Q: What does HSE12 give for Ba2MgNZn [P4/mmm]?
A: The near-Fermi-level density of states (DOS, window half-width ≈ 0.4 eV) is 0.537 states/eV per atom.

Task: estimate the rMS-RPBEl result for Al3CuPtRu [Cmmm] (2/2 superlattice).
Answer: near-Fermi-level density of states (DOS, window half-width ≈ 0.4 eV) 0.302 states/eV per atom